r²SCAN+rVV10 gives dicarbonyl(cyclopentadienyl)cobalt adsorbed on a full inhibitor layer of aniline (bound by aniline → C6H6N* + ½ H2; 1.9 per nm²), less one molecule per cell, on bare Ru(0001) (1.57 nm² cell) a shortest distance from the molecule's C to the surface's Ru of 2.07 Å, a z(Co, precursor) − z(top heavy atom, undisturbed layer) of 0.0 Å and a Bader charge of the adsorbate of -1.18 e.